## Ti$_{6}$Ga$_{2}$BC in C2/m
r2SCAN+SOC results
remark: doubtful: it includes the strain energy of another functional's geometry
formation energy referenced to the Cmcm phases of Ti$_{3}$GaC and Ti$_{3}$GaB: 1.458 meV atom⁻¹